DFT results

r²SCAN gives the (1 0 3) face of Mn2Si2Y [I4/mmm, no. 139] (Mn-terminated, with Si beneath) a half the trace of the surface stress tensor (tensile positive) of -0.6 N/m.
r²SCAN predicts that the (0001) face of HfNi3 [R-3m, no. 166] (Hf-terminated, with 3 Ni beneath) has a half the trace of the surface stress tensor (tensile positive) of 2.6 N/m.
r²SCAN predicts that the (210) surface of pyrite-type ZnSe2 [Pa-3] (ending in half a plane of Zn over Se) has a half the trace of the surface stress tensor (tensile positive) of 0.3 N/m.
r²SCAN predicts that the (100) surface of CaY2Cu3 [P4/mmm] (ending in half a plane of Cu over CaY2) has a half the trace of the surface stress tensor (tensile positive) of 0.5 N/m.
r²SCAN predicts that the (1 0 1) face of NiPZr4 [P4/mcc, no. 124] (terminated by 2 Zr, with NiP beneath) has a half the trace of the surface stress tensor (tensile positive) of 2.1 N/m.
r²SCAN predicts that the (0 1 0) face of AuCa3 [Pnma, no. 62] (Ca-terminated, with CaAu beneath) has a half the trace of the surface stress tensor (tensile positive) of 0.4 N/m.
r²SCAN predicts that the (1 0 0) face of CaSn3 [Pm-3m, no. 221] (terminated by a half layer of Sn, with CaSn beneath) has a half the trace of the surface stress tensor (tensile positive) of 0.2 N/m.
r²SCAN gives the (10-10) face of Ga3IrSc3Si2 [P-62m, no. 189] (Sc-terminated, with Si beneath) a half the trace of the surface stress tensor (tensile positive) of 1.4 N/m.
r²SCAN predicts that the (10-10) surface of Sc2Hf3N4 [P-3m1] (ending in ScHfN over HfN2) has a half the trace of the surface stress tensor (tensile positive) of 0.2 N/m.
r²SCAN predicts that the (1 0 1) face of GeSc4Se3 [I4/mmm, no. 139] (terminated by a half layer of ScSe, with ScSe and ScGe beneath) has a half the trace of the surface stress tensor (tensile positive) of 1.1 N/m.
r2SCAN+rVV10 predicts that the (0 1 0) face of ordered Cs0.4Li0.6I [C2/m, no. 12] (Cs2Li3I5-terminated, with Cs2Li3I5 beneath) has a half the trace of the surface stress tensor (tensile positive) of 0.1 N/m.
r²SCAN gives the (010) surface of Ti3GaN [Cmcm] (ending in half a plane of Ga over 2 Ti) a half the trace of the surface stress tensor (tensile positive) of 2.1 N/m.
r2SCAN+rVV10 gives the (0 1 1) face of La5P4Se [Immm, no. 71] (terminated by a half layer of Se, with La beneath) a half the trace of the surface stress tensor (tensile positive) of 0.5 N/m.
r²SCAN predicts that the (100) surface of Cu2NiF5 [Cmcm] (ending in Cu2NiF5 over Cu2NiF5) has a half the trace of the surface stress tensor (tensile positive) of 1.0 N/m.
r²SCAN gives the (110) surface of Ca4SbAsO [I4mm] (ending in half a plane of Ca over Ca2SbAsO) a half the trace of the surface stress tensor (tensile positive) of 0.4 N/m.
r²SCAN predicts that the (1 0 0) face of CuNi2Zn3 [P4/mmm, no. 123] (terminated by a half layer of Zn, with Ni2Cu beneath) has a half the trace of the surface stress tensor (tensile positive) of 1.7 N/m.
r²SCAN predicts that the (1 0 2) face of eta′-Cu6Sn5 (Sn-terminated, with Cu6Sn3 beneath) has a half the trace of the surface stress tensor (tensile positive) of 1.2 N/m.
r²SCAN gives the (1 1 1) face of C15 HfW2 [Fd-3m, no. 227] (terminated by a half layer of W, with Hf beneath) a half the trace of the surface stress tensor (tensile positive) of 1.7 N/m.
r²SCAN predicts that the (10-10) face of dhcp lanthanum (terminated by a half layer of La, with La beneath) has a half the trace of the surface stress tensor (tensile positive) of 0.6 N/m.
r²SCAN predicts that the (001) surface of CaMn2Bi2 [P21/m] (ending in Bi over Mn) has a half the trace of the surface stress tensor (tensile positive) of 0.1 N/m.
r2SCAN+rVV10 gives the (0001) face of LaPdSb [P6_3/mmc, no. 194] (terminated by a half layer of La, with PdSb beneath) a half the trace of the surface stress tensor (tensile positive) of 0.0 N/m.
r²SCAN predicts that the (1 0 1) face of AgPd2 [I4/mmm, no. 139] (Pd-terminated, with Ag beneath) has a half the trace of the surface stress tensor (tensile positive) of 1.6 N/m.
r2SCAN+U gives the (1 0 0) face of FeO10P2Ti2 [P2_1/c, no. 14] (terminated by a half layer of Fe, with O beneath) a half the trace of the surface stress tensor (tensile positive) of 0.9 N/m.
r2SCAN+rVV10 predicts that the (0 0 1) face of BaCu2Te2 [Pnma, no. 62] (CuTe-terminated, with Cu beneath) has a half the trace of the surface stress tensor (tensile positive) of 1.0 N/m.